| crystal | symmetry | case | theory | CBM depth below vacuum [eV] |
|---|---|---|---|---|
| Lu2CCl2 | R-3m | nanosheet, 1 layer | r²SCAN | 4.59 |
| HfSn2S3Se3 | - | Pb substituting for Sn (next to 4 S and 2 Se) in a sheet, 16.7% Pb | HSE06 | 5.67 |